Compound  System  Functional  Remark  Bader charge of strontium (Sr) at the saddle point of the diffusion hop [e]  Transition-state total magnetic moment for migration [μB]  First-neighbor distance of Sr at the saddle point for migration [angstrom]  E_strain(TS) of the amorphous host, migration [eV]
excess Sr atom dissolved in P-doped SiO2 glass with P:Si of 1:8  net charge +2, mean of the cells  r2SCAN  the glass is a bond-switching model  1.75  0.0  2.47  1.50